Ge3Sn2S5Se5 (space group P3m1) by LDA -> computed electronic band gap 0.00 eV
C15 Co₂Ti (space group No. 227), ε_biax = +2% in the (110) plane by HSE12 -> lowest ω_opt(Γ) (< 0 if imaginary) -123.5 1/cm